formula, space group, system, method, remark, result
Ti2WRh, -, "thin (110)-oriented layer, ~9 Å thick, outermost Ti replaced by Zr", PBEsol+DMFT, -, largest screened d-shell local moment in the paramagnetic phase 0.062 Bohr magnetons; instantaneous d-shell moment (maximum over sites) 1.569 Bohr magnetons; mass enhancement m*/m 1.040
orthorhombic KTlSe3, "Cmc21, No. 36", "(110) slab, film thickness 12.0 Å", PBEsol, -, calculated minimum direct energy gap 0.824 eV
orthorhombic sodium aurate, "Cmcm, No. 63", -, LDA, doubtful: it includes the strain energy of another functional's geometry, formation energy from the elements -1.0 eV atom⁻¹
cubic BeZn3Se4, "P-43m, No. 215", "sulfur substitutional on selenium, 1 in every 16 substituted", PBEsol, -, substitutional energy -0.3 eV
2H delafossite copper aluminum oxide, -, "(10-10) slab, film thickness 4.9 Å", PBEsol+U, -, ionisation energy 5.1 eV
monoclinic Ca3Pd2Au7, "C2/m, No. 12", -, PBEsol, doubtful: it relaxed to a cell whose proportions differ from the given one's by over 8%, mean atomic volume 20 A^3/atom
FeTi2O5, P-1, "S substituting for O (next to 2 Fe and 2 Ti), 1 in 20", CAM-B3LYP, doubtful, calculated widest gap in the density of states around E_F 4.903 eV
orthorhombic CrRu3, "Imm2, No. 44", "neutral ruthenium antisite on the chromium site, 36-atom host supercell, Cr-rich regime", r²SCAN, -, defect formation energy -0.6 eV
monoclinic Ti2IrGe2, "C2/m, No. 12", -, r²SCAN, -, cell parameter a 9.641 angstrom; b-axis length 3.917 angstrom; cell length c 9.434 angstrom; ρ 8.948 g/cc; average nearest-neighbor distance 2.526 angstrom; cell angle beta (conventional cell) 115.5 °
trigonal YCu2As2, "P-3m1, No. 164", "(11-20) slab, film thickness 8.1 Å", LDA, -, workfunction 4.6 eV
monoclinic KCaBrI2, "P21/m, No. 11", "(010) slab, film thickness 4.6 Å", LDA, -, ionisation energy 6.5 eV
TaSn3SSe7, Pm, "neutral O interstitial, 24-atom cell, from the pure elements", HSE06+D3(BJ), doubtful: it includes the strain energy of another functional's geometry, defect formation energy -1.2 eV
triclinic LiCoSO4F, "P-1, No. 2", "bismuth substitutional on cobalt (site 1 of 2), 1 in every 4 substituted", r2SCAN+rVV10, -, net magnetic moment of the simulation cell (spin only) 8 Bohr magnetons; highest spin moment of any atom 2.452 Bohr magnetons
Ba3MgAg2, P4/mmm, "(110) surface, 5.7 Å film", r²SCAN, -, specific surface energy 0.4 J/m²
Rh3In4, R-3m, "(0001) surface, 21.7 Å film", MVS, -, N(E) within ~0.2 eV of E_F 0.466 states/eV per atom
monoclinic Sr3IrO6, "P21/c, No. 14", "neutral oxygen vacancy (site 1 of 3), 40-atom simulation cell", r²SCAN, not the ground state, calculated occupied-unoccupied gap 0.000 eV
tetragonal Pd5Ag4, "I4/mmm, No. 139", "(100) slab, film thickness 16.8 Å", LDA, -, N(E) within ~0.2 eV of E_F 0.691 states/eV per atom
trigonal Li2PdBr6, "P-31m, No. 162", "neutral hydrogen at an interstitial site, 27-atom supercell, referenced to the pure elements", vdW-DF3-opt1, doubtful, defect formation energy 0.2 eV
monoclinic Ni3CuSn3, "Cm, No. 8", -, PBEsol, -, N(E) within ~0.2 eV of E_F 0.525 states/eV per atom; arithmetic mean of the Voigt and Reuss shear moduli 38.87 GPa; Young's modulus E in the Hill approximation 105.0 GPa; Poisson's ratio (Voigt–Reuss–Hill average) 0.351; polycrystalline longitudinal sound velocity 4.382 km/s; v_t (polycrystal) 2.102 km/s
Y3Au2Ga, P4/mmm, "(110) surface, 10.0 Å film", PET-OMat-S (machine-learned potential), -, specific surface energy 0.9 J/m²
hexagonal WNbS4, "P-6m2, No. 187", -, r2SCAN+D3(BJ), -, cell parameter a 3.247 angstrom; cell length c 12.24 angstrom
cubic Sc2Ir6B, "Fm-3m, No. 225", "(111) slab, film thickness 9.2 Å", HSE12s, -, calculated band gap E_g 0.0 eV
Nb3Au2, I4/mmm, "As substituting for Au, 1 in 10", PET-OMat-S (machine-learned potential), -, substitutional energy 0.1 eV
WPt5, R32, -, HSE06, doubtful: it includes the strain energy of another functional's geometry, formation energy from the elements -0.2 eV atom⁻¹
hexagonal SrZnSi, "P63/mmc, No. 194", "neutral carbon at an interstitial site, 24-atom supercell, referenced to the pure elements", AM05, doubtful: it includes the strain energy of another functional's geometry, defect formation energy 2.5 eV
monoclinic Ca2Au3Sn2, "C2/m, No. 12", "neutral tin vacancy (13-fold site), 42-atom simulation cell", HISS, -, N(E) within ~0.4 eV of E_F 0.240 states/eV per atom
triclinic NaTePO5, "P-1, No. 2", -, PBEsol, -, formation energy from the elements -1.9 eV atom⁻¹
trigonal NbGeC2, "P3m1, No. 156", "tantalum substitutional on niobium (site 2 of 4), x_Ta = 25%", PBEsol, -, N(E) within ~0.4 eV of E_F 0.316 states/eV per atom
monoclinic Au6Ag5Ge, "C2/m, No. 12", "(010) slab, film thickness 4.3 Å", HSE06, -, N(E) within ~0.2 eV of E_F 0.309 states/eV per atom
tetragonal LaRuIn5, "P4/mmm, No. 123", "neutral indium antisite on the ruthenium site, 28-atom simulation cell", r²SCAN, -, average outward displacement of the defect's nearest neighbors 0.157 angstrom; largest displacement of a host atom 0.158 angstrom
AgAsO3, C2/m, -, r²SCAN, -, calculated minimum direct energy gap 0.689 eV
tetragonal Nb2MoRu, "P4/mmm, No. 123", "neutral niobium antisite on the ruthenium site, 32-atom supercell, referenced to the pure elements", LDA, doubtful: it includes the strain energy of another functional's geometry, defect formation energy 0.2 eV